Calculated properties

Na₃CuTa₄O₁₂ in Pm, monoclinic, (120)-oriented surface by DFT (r2SCAN) → surface energy σ 1.1 J/m²
Hf₆NiGaSb in P6̄, hexagonal, (112̄0)-oriented surface, spin-unpolarized by DFT (r2SCAN) → surface energy σ 1.9 J/m²
Tl₂Ge₂O₇ in C2/m, monoclinic, (201̄)-oriented surface by DFT (r2SCAN) → surface energy σ 0.9 J/m²
Bi₂GeO₅ in Cmc2₁, orthorhombic, (311)-oriented surface by DFT (r2SCAN) → surface energy σ 0.8 J/m²
Zr₃P in Pnma, orthorhombic, (011)-oriented surface by DFT (r2SCAN) → surface energy σ 1.9 J/m²
Hf10NiSnSb4 in I422, (321) surface, no spin by DFT (r2SCAN) → surface energy σ 1.6 J/m²
PbZn₈Sn₃O₁₆ in P2, monoclinic, (001)-oriented surface by DFT (r2SCAN) → surface energy σ 1.1 J/m²
Zr₃NbO in Pm3̄m, cubic, (100)-oriented surface by DFT (r2SCAN) → surface energy σ 1.7 J/m²
Ta₄Ni₃B₂ in P6̄2m, hexagonal, (101̄0)-oriented surface by DFT (r2SCAN) → surface energy σ 1.8 J/m²
Zr₂Te in P6̄2m, hexagonal, (303̄2)-oriented surface by DFT (r2SCAN) → surface energy σ 0.9 J/m²
NbW₉ in P2/m, monoclinic, (102)-oriented surface by DFT (r2SCAN) → surface energy σ 3.6 J/m²
μ-phase Ta₆Ni₇, (101̄1)-oriented surface by DFT (r2SCAN) → surface energy σ 2.8 J/m²
ScRh₄Si₂ in Pnma, orthorhombic, (111)-oriented surface by DFT (r2SCAN) → surface energy σ 2.2 J/m²
CsMgNbO₄ in F4̄3m, cubic, (311)-oriented surface by DFT (r2SCAN) → surface energy σ 0.7 J/m²
TiRu₆Si₅ in Cmmm, orthorhombic, (001)-oriented surface by DFT (r2SCAN) → surface energy σ 2.1 J/m²
Sc₆In₂N in Fm3̄m, cubic, (111)-oriented surface by DFT (r2SCAN) → surface energy σ 1.2 J/m²
NaCuTa₂O₆ in P4₂/nmc, tetragonal, (100)-oriented surface by DFT (r2SCAN) → surface energy σ 1.2 J/m²
La₂ScAlO₆ in I4/m, tetragonal, (121)-oriented surface by DFT (r2SCAN) → surface energy σ 1.6 J/m²
LuIr₃Ga₂ in P6/mmm, hexagonal, (112̄1)-oriented surface by DFT-PBEsol → surface energy σ 1.6 J/m²
ZrOsB in I4₁md, tetragonal, (110)-oriented surface by DFT (r2SCAN) (remark: perhaps lowered by a distortion) → surface energy σ 1.6 J/m²